{"compound": "KPt3Si", "space_group": "P6/mmm", "method": "DFT-r2SCAN", "shear modulus of elasticity [GPa]": 17, "modulus of elasticity in tension [GPa]": 48}